Computed values

When ScGe2SbSe2S3 [Cm, #8] is calculated with optPBE-vdW (remark: doubtful), the hole effective mass mh* harmonically averaged over directions is 0.268 m₀.
When Sn2TiS3Se3 [P3m1] is calculated with rVV10 (remark: doubtful: the gap is so narrow that the bands may be inverted), the hole effective mass mh* harmonically averaged over directions is 0.196 m₀.
We ran SCAN+rVV10 on Li2BaSrSb2 [P-4m2, #115] and found that its hole effective mass mh* harmonically averaged over directions is 1.076 m₀.
When Pb4SSe2Te [C2/m, #12] is calculated with r2SCAN (remark: doubtful), the hole effective mass mh* harmonically averaged over directions is 0.148 m₀.
We ran LDA on RbKTl2Br2Cl2 [P2/m, #10] (remark: doubtful) and found that its hole effective mass mh* harmonically averaged over directions is 0.909 m₀.
We ran r2SCAN+D3(BJ)-ATM on KCuS [Cmcm] (remark: doubtful) and found that its hole effective mass mh* harmonically averaged over directions is 1.132 m₀.
When Sr4Br7Cl [P-43m, #215] is calculated with PBEsol+D3(BJ), the hole effective mass mh* harmonically averaged over directions is 0.875 m₀.
When In2NbVO8 [P2, #3] is calculated with LDA (remark: doubtful), the hole effective mass mh* harmonically averaged over directions is 1.241 m₀.
We ran PBEsol+D3(BJ) on BaSrTeBr2 [P2/m, #10] and found that its hole effective mass mh* harmonically averaged over directions is 0.690 m₀ and its ΔH_mix relative to Sr2TeBr2 (R-3m) and Ba2TeBr2 (R-3m) is 2.324 meV/atom.
When LiMg2AlSe4 [I-4, #82] is calculated with HSE06 (remark: doubtful), the hole effective mass mh* harmonically averaged over directions is 0.633 m₀.
When Mg3Ge2CN6 [C2/m, #12] is calculated with PBEsol, the hole effective mass mh* harmonically averaged over directions is 0.957 m₀ and the maximum zone-centre vibrational frequency of the computational cell is 1997 cm^-1.
When BiPS2I2 [Pm, #6] is calculated with r2SCAN+D3(BJ) (remark: doubtful), the hole effective mass mh* harmonically averaged over directions is 0.824 m₀.
When TiSi3C4 [Pmm2, #25] is calculated with GFN1-xTB (tight binding) (remark: doubtful), the hole effective mass mh* harmonically averaged over directions is 2.528 m₀.
When Y4Te3S4 [C2/m] is calculated with OFR2 (remark: doubtful), the hole effective mass mh* harmonically averaged over directions is 0.601 m₀.
We ran PBEsol on Rb2AcYTe3S [Pm, #6] and found that its hole effective mass mh* harmonically averaged over directions is 0.418 m₀, its GH is 15.81 GPa, its Young's modulus (Voigt–Reuss–Hill average) is 39.56 GPa, its maximum zone-centre vibrational frequency of the computational cell is 207.2 cm^-1, its ΔH_mix relative to Rb2AcYTe4 (P2/m) and Rb2AcYS4 (P2/m) is 36.36 meV/atom and its Hill-averaged Poisson ratio is 0.251.
When LiZnSBr [P3m1, #156] is calculated with v2-sregTM (remark: doubtful), the hole effective mass mh* harmonically averaged over directions is 0.476 m₀.
We ran PBEsol on Al5Bi2AsSe3 [Pmm2, #25] and found that its hole effective mass mh* harmonically averaged over directions is 0.237 m₀, its GH is 17.84 GPa, its Young's modulus (Voigt–Reuss–Hill average) is 45.24 GPa, its maximum zone-centre vibrational frequency of the computational cell is 408.8 cm^-1, its ΔH_mix relative to Al5As3Se3 (Pmm2) and Al5Bi3Se3 (Pmm2) is 17.86 meV/atom and its Hill-averaged Poisson ratio is 0.268.
When antiperovskite Li3OBr [Pm-3m] is calculated with r2SCAN, the hole effective mass mh* harmonically averaged over directions is 1.099 m₀.
When Ca2SCl2 [R-3m] is calculated with r2SCAN+D3(BJ) (remark: doubtful), the hole effective mass mh* harmonically averaged over directions is 1.019 m₀.
When AlGaNb2O8 [Cm, #8] is calculated with vdW-DF-cx+U (remark: doubtful), the hole effective mass mh* harmonically averaged over directions is 2.602 m₀.
We ran r2SCAN+SOC on K2Li4BiSb [Pmm2, #25] and found that its hole effective mass mh* harmonically averaged over directions is 0.301 m₀.
We ran PBEsol+U on AuAlS2 [I-42d, #122] and found that its hole effective mass mh* harmonically averaged over directions is 0.437 m₀ and its maximum zone-centre vibrational frequency of the computational cell is 438.4 cm^-1.
We ran PBEsol on Ba2AgAsO6 [I4/m, #87] and found that its hole effective mass mh* harmonically averaged over directions is 2.667 m₀, its GH is 37.44 GPa, its Young's modulus (Voigt–Reuss–Hill average) is 101.2 GPa, its elastic stiffness constant C11 is 218.6 GPa and its elastic stiffness constant C12 is 77.43 GPa.
When BaPbBiTaO6 [Cm, #8] is calculated with LDA, the hole effective mass mh* harmonically averaged over directions is 0.484 m₀.
We ran PBEsol on Rb2K2Ag2AsP [Pm, #6] (remark: doubtful: two programs disagree under PBEsol) and found that its hole effective mass mh* harmonically averaged over directions is 2.630 m₀.
When LaGaOSeS [P2_1/m, #11] is calculated with r2SCAN+D3(BJ)-ATM (remark: doubtful), the hole effective mass mh* harmonically averaged over directions is 0.607 m₀.
We ran PBEsol on AlGa3Se4Te2 [Cm, #8] and found that its hole effective mass mh* harmonically averaged over directions is 0.728 m₀.
When Ca6Se3TeS2 [C2/m, #12] is calculated with r2SCAN, the hole effective mass mh* harmonically averaged over directions is 0.492 m₀.
When KLiMgTe2 [P3m1, #156] is calculated with r2SCAN, the hole effective mass mh* harmonically averaged over directions is 0.702 m₀.
We ran r2SCAN+rVV10 on LuGaTe3 [Cmc2_1, #36] and found that its hole effective mass mh* harmonically averaged over directions is 0.324 m₀.
We ran r2SCAN on InGaAl2Sb4 [P-42m, #111] and found that its hole effective mass mh* harmonically averaged over directions is 0.133 m₀.
When Hf3ZrO8 [P2/m, #10] is calculated with mBJ, the hole effective mass mh* harmonically averaged over directions is 2.215 m₀.